First-principles data

With rev-vdW-DF2, we obtain for breakdown of Ru(CO)₅* into Ru(CO)₄* and CO* on an Ru(0001) surface carrying a preadsorbed H layer of 10.1 atoms per nm² (1.59 nm² cell) (remark: the search may have missed a lower arrangement of the layer) a Ru–O distance in the transition state, breaking bond of 2.88 Å, a modulus of the imaginary harmonic frequency of the transition structure on a rigid slab of 92 cm⁻¹ and a Bader charge on the adsorbate in the transition state (net) of -0.92 e.